Within DFT-PBEsol, the (11-20) surface plane of SrZn2In intermetallic (R3m) (8.8 Å film) (remark: doubtful) is found to have a density of states within about 0.2 eV of the Fermi level of 0.584 states/eV per atom.
Within v2-sregTM, a (110) slab of ruthenium platinum phosphide (RuPtP) (about 8 Å thick) is found to have a work function of 4.83 eV.
Within hybrid DFT (HSE06), P replacing Se (PSe) in wurtzite MgSe (1 in 24) is found to have a theoretical widest gap near the Fermi level of 1.997 eV, a theoretical gap between filled and empty levels of 1.425 eV, a net spin moment of the cell of 1 μB and a largest spin moment on one atom of 0.306 μB. Measurements on undoped MgSe (zincblende, F-43m) find a band gap of 4.0 eV.
Within hybrid DFT (HSE06), chromium silicide (Cr3Si4) (I4/mmm) (remark: doubtful: it includes the strain energy of another functional's geometry) is found to have a formation energy of 0.08 eV/atom.
Sb replacing Se (SbSe) (site 6 of 6) in ordered Ga0.75Al0.25Se0.75S0.25 (P3m1) (1 in 18) was studied in r²SCAN+D3(BJ), where its lattice constant a equals 3.731 Å, its lattice constant c equals 31.76 Å, its mean distance from the doped site to its 3 nearest neighbours equals 2.572 Å and its change in volume per atom equals 0.414 %.
Within rVV10, Fe replacing Sn (FeSn) (site 2 of 4) in HfS2Se8Sn4 (P3m1) (1 in 12) (remark: doubtful: the moment doesn't fit the electron count, so bands are partly filled on this k-mesh) is found to have a net spin moment of the cell of 1.577 μB and a largest spin moment on one atom of 1.764 μB.
Rb3HCl2 (P-3m1) was studied in DFT-PBEsol, where its mean electron effective mass equals 0.46 m_e.
Within DFT (r2SCAN), ZrPd2Au intermetallic (I4/mmm) is found to have a density of states within about 0.4 eV of the Fermi level of 0.326 states/eV per atom.
Within DFT (r2SCAN), the (100) surface of Ca2PtAu (P21/m) (10.8 Å film) is found to have a theoretical band gap of 0.00 eV.
S replacing O (S_{O}) (site 2 of 2) in magnesium vanadium oxide (Mg5VO6) (C2/m) (1 in 18) was studied in BEEF-vdW (remark: doubtful: it includes the strain energy of another functional's geometry), where its substitution energy equals 4.55 eV.
Within DFT (r2SCAN), Pb replacing Cu (PbCu) in ordered CuIn0.5Al0.5S2 (I-42m) (1 in 8) is found to have a substitution energy of 2.33 eV.
Within DFT (r2SCAN), Bi (P63/mmc) (remark: doubtful: the k-mesh, or the interpolation on it, may be too coarse) is found to have a density of states within about 0.2 eV of the Fermi level of 0.423 states/eV per atom and a mean Fermi velocity of 2.631 10⁵ m/s.
Within DFT-PBEsol, a neutral O vacancy (VO) (site 4 of 6) in lanthanum tantalum oxide (LaTa3O9) (Pnma) (52-atom cell, from the pure elements) is found to have a formation energy of 5.29 eV.
Mn replacing Ti (MnTi) (6-fold site) in titanium iron phosphide (Ti3Fe4P4) (Immm) (1 in 9) was studied in DFT (r2SCAN) (remark: doubtful: the cells may be in different spin or electronic states, so their differences needn't come from the stated change), where its lattice constant a equals 3.570 Å, its lattice constant b equals 6.364 Å, its lattice constant c equals 11.85 Å, its mean distance from the doped site to its 6 nearest neighbours equals 2.619 Å and its change in volume per atom equals 2.283 %.
The (001) surface of UCrO4 (P21/c) (10.7 Å film) was studied in MS-PBEl, where its ionization energy equals 3.48 eV.
Within PBEsol+DMFT, the (0001) surface plane of magnesium cobalt oxide (MgCoO3) (R-3) (9.0 Å film) is found to have a largest lasting moment of a d shell in the paramagnet of 0.980 μB and a largest instantaneous moment of a d shell of 1.565 μB.
The (11-20) surface plane of CCuNb2 MAX phase (6.2 Å film) was studied in hybrid DFT (HSE06), where its theoretical band gap equals 0.00 eV.
The (110) surface plane of CrIr5 intermetallic (P4/mmm) (5.7 Å film) was studied in r²SCAN+rVV10, where its surface energy equals 3.44 J/m2.
Within hybrid DFT (HSE06), Sb replacing Si (SbSi) in reidite (O4SiZr) (I41/a) (1 in 8) (remark: doubtful) is found to have a largest spin moment on one atom of 0.186 μB.
Within hybrid DFT (HSE06), Cu2HgSiSe2Te2 (Aem2) is found to have a median energy of the optical transitions of 4.311 eV.
The (001) surface plane of cobalt silicide (Co3Si) (Cmcm) (7.3 Å film) was studied in DFT-PBEsol, where its density of states within about 0.2 eV of the Fermi level equals 1.135 states/eV per atom, its spin polarisation near the Fermi level equals -38.66 % and its largest spin moment on one atom equals 1.739 μB.
Si substituting for Al in Rh3CuAl2 (P4/mmm) (1 in 8) was studied in HSE12s, where its density of states within about 0.4 eV of the Fermi level equals 0.294 states/eV per atom.
Within DFT-PBEsol, a neutral P vacancy (VP) in ordered MoAs0.75P0.25 (Pm) (32-atom cell) is found to have a density of states within about 0.4 eV of the Fermi level of 0.647 states/eV per atom.
Within optB88-vdW, neutral antisite Pt on the Si sublattice (PtSi) (5-fold site) in ordered LaPt2Ge0.5Si1.5 (P-4m2) (30-atom cell) is found to have a density of states within about 0.4 eV of the Fermi level of 0.473 states/eV per atom.